## Ca4YO(BO3)3 (Cm)
HSE06 results
calculated electronic band gap: 6.25 eV

## silver lutetium telluride (AgLuTe2) (P-42_1m)
r2SCAN results
theoretical density: 7.79 g/cm^3
formation energy with respect to competing phases: 6 meV per atom
E_coh: 3.94 eV atom⁻¹
measured: AgLuTe2 (trigonal, CuScS2 type, P3m1): density 8.06 g/cm³ (X-ray)

## BaSrTh2N4 (R-3m)
r²SCAN, of the electrons alone, at long wavelengths results
birefringence Δn: 0.209
index of refraction: 2.770

## barium niobium oxide (Ba4Nb7O15) (P4/mmm)
r²SCAN, for the best-conducting or the mean polarisation results
remark: above a zero of ε1 at 1.46 eV that is too damped to count
lowest plasmon excitation energy (polarization-averaged or polarized along the best-conducting direction): 13.45 eV

## K4GeSe4 (P-43n)
r²SCAN+rVV10 results
theoretical density: 3.15 g/cm^3
formation energy with respect to competing phases: -35 meV per atom
E_coh: 3.25 eV atom⁻¹
measured: K4GeSe4 (cubic): density 3.155 g/cm³ (203 K, calculated from X-ray cell)

## β-CdUO4
r2SCAN results
theoretical density: 8.05 g/cm^3
formation energy with respect to competing phases: -56 meV per atom
E_coh: 5.64 eV atom⁻¹

## magnesium manganese hydride (MgMn2H) (I-4m2)
r2SCAN results
mean atomic volume: 13.3 Å³/atom

## half-Heusler TaFeSb
r2SCAN results
largest principal effective mass of holes: 0.99 m0
energy separation between the highest and second-highest valence bands at the VBM k-point: 0.00 eV
smallest vertical gap to the next band up among states near the conduction band edge: 0.27 eV
closest approach in energy of the top valence band to the next lower band around the VBM: 0.00 eV

## GaTeI (Pna21), gap: own, wavelength: 589, thickness: 500
r²SCAN with independent particles and rev-vdW-DF2's gap results
polarization-dependent absorption edge shift: 0.13 eV
abs. coeff. (589 nm): 14.34 per μm
theoretical maximum solar cell efficiency for a film 500 nm thick: 27.7 %
high-frequency dielectric constant ε∞ in the independent-particle approximation: 8.00

## LaTeBr (Pmmn)
derived from perturbation theory for the dielectric response (r²SCAN) results
Δn (in-plane): 0.218

## sodium tantalum oxide (Na3TaO4) (P2/c)
HSE06 results
calculated Eg (direct): 6.36 eV

## calcium zirconium technetium hydride (CaZrTcH6) (F-43m)
PBEsol results
ωln: 21.0 meV
London magnetic penetration depth of the defect-free crystal: 101 nm
clean-limit coherence length: 12 nm
superconducting gap variation over the Fermi surface: 35 %
λ × mean-squared phonon energy: 2313 meV²

## tantalum boride (TaB) (Cmcm)
r2SCAN results
ρph(300 K) along the best-conducting direction (r2SCAN): 7.88 μΩ cm
resistivity anisotropy ρ_max/ρ_min (r2SCAN): 1.5
phonon-limited resistivity at 77 K from the Ziman formula (r2SCAN): 0.90 μΩ cm
temperature coefficient of the phonon-limited resistivity at 300 K in r2SCAN: 0.44 % per K
τ_Drude (300 K, r2SCAN): 20.5 fs
Drude plasma frequency calculated with r2SCAN: 5.14 eV

## RbLiCdO2 (C2/m)
r2SCAN results
magnetization M: 0.00 Bohr magnetons per atom

## WTeO5 (P2/c)
HSE06 results
calculated electronic band gap: 3.16 eV

## molybdenum hydride (Mo2H3) (P-3m1)
isotropic Eliashberg theory in PBEsol results
Tc (isotropic Migdal–Eliashberg): 0.5 K

## Co2Si-type Sr2Ge
r²SCAN+rVV10 results
formation enthalpy: -0.67 eV atom⁻¹

## Ti2NbO2N3 (Cmcm)
r2SCAN results
formation enthalpy: -2.11 eV atom⁻¹

## potassium magnesium nitride (KMgN) (P4/nmm)
HSE06 results
calculated electronic band gap: 2.35 eV

## Li2MgIn4 (P4/mmm)
r2SCAN results
magnetization M: 0.00 Bohr magnetons per atom

## La2RhIn (Fm-3m)
r²SCAN+rVV10 results
mean atomic volume: 26.6 Å³/atom

## calcium copper arsenide (CaCu4As2) (R-3m)
r2SCAN results
flat-surface solar absorptance: 55 %
localized surface plasmon resonance quality factor −ε1/ε2 at 800 nm: 0.00
spectral reflectance at 800 nm: 47 %
T_vis (daylight, 10 nm thick film): 23 %
reflectance contrast between polarisations at 800 nm: 3 points
middle principal plasma frequency normalised by the highest: 1

## sodium thallium chloride (Na3TlCl4) (Pm-3m)
r2SCAN results
mean atomic volume: 26.4 Å³/atom

## scandium niobium chromium carbide (Sc2NbCrC3) (Cmcm)
r²SCAN+rVV10 results
formation enthalpy: -0.57 eV atom⁻¹

## chalcopyrite BeCN2 (I-42d)
LDA results
inverse absorption coefficient α⁻¹ at 30.4 nm from time-dependent density functional theory: 21.6 nm
inverse absorption coefficient α⁻¹ at 58.4 nm from time-dependent density functional theory: 4.7 nm
TD-DFT reflectivity R at λ = 30.4 nm: 2.76 %
TD-DFT reflectivity R at λ = 58.4 nm: 31.3 %

## barium bismuth indium oxide (Ba2BiInO6) (Fm-3m)
rev-vdW-DF2 results
mean atomic volume: 15.4 Å³/atom

## lithium lead sulfide (Li2PbS2) (P-3m1)
r²SCAN+rVV10, with polar phonons by Feynman's polaron results
electron large-polaron effective mass: 0.712 m0
effective mass of the large hole polaron: 0.787 m0

## rubidium copper rhodium bromide (Rb2CuRhBr6) (P-3m1)
r²SCAN, of the electrons alone results
birefringence Δn: 0.313
index of refraction: 2.231

## In-Pb-Bi compound InPbBi (P-6m2)
r2SCAN results
theoretical density: 9.52 g/cm^3
formation energy with respect to competing phases: 115 meV per atom
E_coh: 2.44 eV atom⁻¹
density of states at the Fermi energy: 0.49 per eV per atom

## CaSnS2 (P4/nmm)
r²SCAN with independent particles and vdW-DF3-opt2's gap, where absorption reaches 1 per μm results
remark: by direct transitions alone, 0.02 eV above the indirect gap
threshold energy hν for an absorption coefficient of 1 per micron: 0.46 eV

## hexagonal Na3P (P63/mmc)
r2SCAN results
largest principal effective mass of holes: 6.01 m0
energy separation between the highest and second-highest valence bands at the VBM k-point: 0.00 eV
p-type Nv*K*: 3.2

## radium strontium iodide (Ra2SrI6) (Immm)
HSE06 results
calculated electronic band gap: 4.43 eV